Compound	Space group	System	Method	Result
Ti$_{2}$Nb$_{2}$CN$_{3}$	#65	neutral Ti vacancy, 32-atom cell	r²SCAN	electronic density of states near the Fermi level (within about 0.4 eV) 0.318 states/eV per atom
TiBaO$_{3}$	#25	under -3% of biaxial strain in the (100) plane	GGA-PBEsol	unit cell dimension a 3.844 Å; b 4.048 Å; c lattice constant 3.939 Å